At the r2SCAN level, Na4CuPdF8 in P-1 shows an avg. distance from Pd to its 4 NNs of 1.976 Å.